Computed values

Crystal, Symmetry, System, Functional, Remark, Density of states within about 0.4 eV of the Fermi level [states/eV per atom]
MgLa2Sn9, "P4/mmm, No. 123", "neutral vacancy on the Sn sublattice (V_Sn) (site 1 of 4), simulation box of 24 atoms", optB86b-vdW, doubtful, 0.578
alpha-Ti, -, -, BEEF-vdW, -, 1.359
ScCu4Al, F-43m, "Sn substituting for Al, 1 in 4", PBEsol, -, 0.278
Sr2RhAuN, "P4/mmm, No. 123", "N-site As (As_N), 1-in-6 replacement", HSE06, -, 0.330